[r²SCAN0] Zn5STe4 (R3m, rhombohedral): calculated bandgap = 2.36 eV
[DD-RSH-CAM] Mg3AsBr3 (Pm, monoclinic): calculated bandgap = 3.47 eV
[B3PW91] Ga6As5Sb (P-4m2): calculated bandgap = 1.28 eV
[hybrid DFT (HSE06)] Ca2ThS4 (Cmmm, orthorhombic), uniaxial [001] strain of -4.5%: calculated bandgap = 3.26 eV
[evGW0@r²SCAN] NaNCO (Cmcm): calculated bandgap = 8.63 eV
[HSEsol+SOC] BaSr3Ni4Si4 (I4mm, tetragonal): calculated bandgap = 0.00 eV
[hybrid DFT (HSE06)] B8 BaO: calculated bandgap = 3.84 eV [expt.: BaO (Fm-3m): band gap = 4.2 eV (single crystal)]
[GLLB-SC] Ge3TiO8 (Pmmm, orthorhombic): calculated bandgap = 3.22 eV
[hybrid DFT (HSE06)] CdMg7O8 (P3m1, trigonal): calculated bandgap = 4.09 eV
[hybrid DFT (HSE06)] RhCu3Al4 (P4/mmm, tetragonal): calculated bandgap = 0.00 eV
[hybrid DFT (HSE06)] Nb2V3Fe (R-3m, rhombohedral), -3% biaxial strain parallel to (0001): calculated bandgap = 0.00 eV
[hybrid DFT (HSE06)] HfCoCuSi2 (I-4m2, tetragonal): calculated bandgap = 0.00 eV
[PBEsol+SOC] SrZrCo2 (P4/mmm), on the lattice of CaZrCo2: calculated bandgap = 0.00 eV
[hybrid DFT (HSE06)] zincblende ZnS, uniaxial [110] strain of +3%: calculated bandgap = 3.25 eV [expt.: unstrained ZnS (zincblende, F-43m): band gap = 3.54 eV (300 K, direct)]
[HSE06+D3(BJ)] Pt3TeS3Se2 (Cm, monoclinic): calculated bandgap = 0.00 eV
[rev-vdW-DF2] La4Pt2Cu5Ag (Fmm2): calculated bandgap = 0.00 eV
[hybrid DFT (HSE06)] InB3P2Sb2 (C2, monoclinic): calculated bandgap = 0.56 eV
[HSE12s] Ti2ZnGe3 (Amm2, orthorhombic), -1% biaxial strain parallel to (100): calculated bandgap = 0.00 eV
[DFT (LDA)] MgCdZnS3 (Imm2, orthorhombic): calculated bandgap = 1.71 eV
[PBE0] Ga5Sb3Se3 (Pmm2, orthorhombic), lattice parameters set to Al5Sb3Se3 values: calculated bandgap = 1.37 eV
[hybrid DFT (HSE06)] Ga3NSbAs (Cc, monoclinic): calculated bandgap = 0.00 eV
[HISS] LaCuS2 (P3m1, trigonal), [0001]–[1-100] shear strain: +0.75%: calculated bandgap = 3.12 eV
[hybrid DFT (HSE06)] LiLa2AuO2S2 (P-4m2, tetragonal): calculated bandgap = 2.44 eV
[optB88-vdW] YLuZnIn (I-4m2, tetragonal): calculated bandgap = 0.00 eV